Simulation summary

DFT-HSE06 run on ScCu4P2 (R-3m), (11-20) surface, 9.8 Å film finished: vacuum work function = 4.32 eV
DFT-PBEsol run on MoPdPt, thin film exposing the (110) face, with a thickness of about 11 Å, orientation given in the ordered crystal's own axes finished: vacuum work function = 5.22 eV
DFT-r2SCAN run on ScZrIn (P63/mmc), (10-10) surface, 8.6 Å film finished: vacuum work function = 3.64 eV
DFT-r2SCAN run on (11-20)-oriented Ni3PtSc4 surface (#166), 8.9 Å thick film finished: vacuum work function = 3.56 eV
DFT-HSE06 run on Sc6Ru5Sn (Immm), (001) surface, 6.8 Å film finished: vacuum work function = 3.98 eV
DFT (LDA) run on (001)-oriented PPdSc surface (#62), 7.4 Å thick film finished: vacuum work function = 3.02 eV
optPBE-vdW run on RuB (P-6m2), (11-20) surface, 7.1 Å film finished: vacuum work function = 4.61 eV
DFT-r2SCAN run on (10-10)-oriented Al3CuIr2Ru2 surface (#166), 4.9 Å thick film finished: vacuum work function = 4.78 eV